Calculated properties

Calculations on Nb2PdSe6 (space group C2/m, #12) ((100) biaxial strain, ε = -1.5%) with rVV10 yield a density of states within about 0.2 eV of the Fermi level of 0.209 states/eV per atom, an energy relative to the unstrained cell of 3.166 meV/atom and a mean in-plane stress, positive in tension of -1.457 GPa.
With HSE06, we obtain for Co2Cu3Mo3 (space group R32, #155) (same cell size and shape as Mo3Ir2Cu3) a density of states within about 0.2 eV of the Fermi level of 0.525 states/eV per atom, a spin polarisation near the Fermi level of -25.21 % and a largest spin moment on one atom of 1.979 μB.
With r2SCAN, we obtain for NiPdSiSr (space group P6_3mc, #186) a density of states within about 0.2 eV of the Fermi level of 0.522 states/eV per atom and an energy relative to the R3m structure of -1.17 meV/atom.
Calculations on FePt2Zn (space group P4/mmm, #123) with PBEsol yield a density of states within about 0.2 eV of the Fermi level of 0.475 states/eV per atom, a mean Fermi velocity of 5.596 10⁵ m/s, a spin polarisation near the Fermi level of -38.54 %, a largest spin moment on one atom of 2.960 μB and an orbital moment of the most magnetic element of 0.066 μB.
With MS2, we obtain for PbRhSc3SiY3 (space group P-6, #174) ((0001) biaxial strain, ε = -2.4%) (remark: doubtful: the average over energy may be far from the value at the Fermi level itself, and can even change the other way) a density of states within about 0.2 eV of the Fermi level of 1.018 states/eV per atom.
Calculations on Ir3V (space group I4/mmm, #139) with PBEsol yield a density of states within about 0.2 eV of the Fermi level of 0.740 states/eV per atom, a mean Fermi velocity of 4.172 10⁵ m/s, a shear modulus (Hill average) of 213.5 GPa, a Young's modulus (Hill average) of 532.3 GPa, an elastic constant C11 of 546.3 GPa and an elastic constant C12 of 271.7 GPa.
With r2SCAN, we obtain for Fe3Si2W (space group P4/mmm, #123) (12 GPa) a density of states within about 0.2 eV of the Fermi level of 0.380 states/eV per atom.
With optB86b-vdW, we obtain for Al4PtRu2 (space group R-3m, #166) a density of states within about 0.2 eV of the Fermi level of 0.433 states/eV per atom.
Calculations on GeOs3 (space group Pm-3m, #221) with HSE06 yield a density of states within about 0.2 eV of the Fermi level of 0.574 states/eV per atom, a spin polarisation near the Fermi level of -33.59 % and a largest spin moment on one atom of 0.909 μB.
With PBEsol, we obtain for Ti2CoPd (space group P4/mmm) a density of states within about 0.2 eV of the Fermi level of 1.185 states/eV per atom, a mean Fermi velocity of 2.256 10⁵ m/s, a shear modulus (Hill average) of 46.06 GPa, a Young's modulus (Hill average) of 127.5 GPa, an elastic constant C11 of 244.5 GPa and an elastic constant C12 of 128.0 GPa.
Calculations on MoSe2Te4V2 (space group P3m1, #156) with PBEsol+SOC yield a density of states within about 0.2 eV of the Fermi level of 0.413 states/eV per atom, a largest spin moment on one atom of 0.858 μB and a largest orbital moment on one atom, in size of 0.019 μB.
Calculations on Co2Pd2Cu3 (space group Imm2) with HSEsol yield a density of states within about 0.2 eV of the Fermi level of 0.293 states/eV per atom, a spin polarisation near the Fermi level of -31.19 % and a largest spin moment on one atom of 2.394 μB.
With PBEsol, we obtain for Hf8V (space group I4/mmm, #139) a density of states within about 0.2 eV of the Fermi level of 1.499 states/eV per atom.
With PBEsol, we obtain for N4NbTa3 (space group Imm2, #44) ((010) biaxial strain, ε = -0.5%) a density of states within about 0.2 eV of the Fermi level of 0.047 states/eV per atom, an energy relative to the unstrained cell of 1.447 meV/atom and a mean in-plane stress, positive in tension of -4.153 GPa.
Calculations on VGaO3 (space group P63/mmc) with r2SCAN (remark: doubtful: the run may have ended in a false, metastable or unconverged electronic or spin state) yield a density of states within about 0.2 eV of the Fermi level of 0.947 states/eV per atom, a spin polarisation near the Fermi level of 100 % and a largest spin moment on one atom of 1.931 μB.
With LAK, we obtain for B4Ti3V (space group Cm, #8) (under uniaxial strain of -0.75% in the [100] direction) a density of states within about 0.2 eV of the Fermi level of 0.436 states/eV per atom.
Calculations on Pt5InGe (space group P4/mmm) (+0.75% biaxial strain in the (001) plane) with r2SCAN+SOC yield a density of states within about 0.2 eV of the Fermi level of 0.481 states/eV per atom.
With r2SCAN, we obtain for Sc4P3S (space group Cmmm) a density of states within about 0.2 eV of the Fermi level of 0.212 states/eV per atom.
With r2SCAN+rVV10, we obtain for SnSi5C2 (space group Pmm2) a density of states within about 0.2 eV of the Fermi level of 0.242 states/eV per atom.
With LAK, we obtain for IrPb2 (space group Fm-3m) a density of states within about 0.2 eV of the Fermi level of 0.412 states/eV per atom and a mean Fermi velocity of 7.559 10⁵ m/s.
With LDA, we obtain for δ-CW ((11-20) biaxial strain, ε = +1.5%) a density of states within about 0.2 eV of the Fermi level of 0.145 states/eV per atom, an energy relative to the unstrained cell of 12.88 meV/atom and a mean in-plane stress, positive in tension of 13.58 GPa.
Calculations on Te3Se4 (space group C2/m) (at 4.5 GPa) with PBEsol+D3 yield a density of states within about 0.2 eV of the Fermi level of 0.285 states/eV per atom.
Calculations on GeSbTe3 (space group P2_1/m, #11) (shear strain of +1.5% between the [010] and [100] directions) with SCAN+rVV10 (remark: doubtful) yield a density of states within about 0.2 eV of the Fermi level of 0.544 states/eV per atom.
Calculations on CdSnAs2 (space group Cm) (on the lattice of HgSnAs2) with HSE06 yield a density of states within about 0.2 eV of the Fermi level of 0.058 states/eV per atom.